Simulation summary

Compound; Space group; Method; Remark; Lowest ω_opt(Γ) (< 0 if imaginary) [cm-1]
CaCu2Si; No. 166; DFT-LDA; -; 110.2
TaWMo3; No. 8; PET-OMAD-S (machine-learned potential); -; 121.3
La2Pd6Zn; No. 164; DFT (PBEsol); -; 79.49
La2NiTiO6; No. 148; DFT (PBEsol); not the ground state; -25.50